sulvanite-type copper tantalum sulfide, substitutional Ni impurity at the Cu site, 1 in every 12 substituted | AM05 (remark: doubtful: it includes the strain energy of another functional's geometry) | energy of substitution: 0.4 eV
trigonal C₂K₂Pt (space group P3̄m1, trigonal), substitutional Cu impurity at the Pt site, 1 in every 6 substituted | r2SCAN (remark: doubtful) | energy of substitution: 1.7 eV
D88 pentatitanium trisilicide, substitutional Ga impurity at the Si site, 1 in every 12 substituted | revPBE (remark: doubtful: it includes the strain energy of another functional's geometry) | energy of substitution: 0.9 eV
rhombohedral MgO₆Sn₂Zn (space group R3, rhombohedral), substitutional Sb impurity at the Sn site (site 2 of 2), 1 in every 8 substituted | PBE+D3(BJ) (remark: doubtful: it includes the strain energy of another functional's geometry) | energy of substitution: 1.7 eV
AlBN2 (space group Pm), O substituting for N (4-fold site), 1 in 16 | MS2 (remark: doubtful: it includes the strain energy of another functional's geometry) | energy of substitution: -1.2 eV
rhombohedral MoNbO₆V₂ (space group R3, rhombohedral), substitutional Zr impurity at the Nb site, 1 in every 4 substituted | r2SCAN+rVV10 (remark: doubtful: it includes the strain energy of another functional's geometry) | energy of substitution: -3.8 eV
Ga2AlN3 (space group I-4m2), Si substituting for Al, 1 in 5 | SevenNet-0 (machine-learned potential) | energy of substitution: 0.8 eV
rhombohedral Bi₃Se₄ (space group R3̄m, rhombohedral), substitutional Sb impurity at the Bi site (site 1 of 2), 1 in every 12 substituted | r2SCAN+rVV10 (remark: doubtful: it includes the strain energy of another functional's geometry) | energy of substitution: 0.4 eV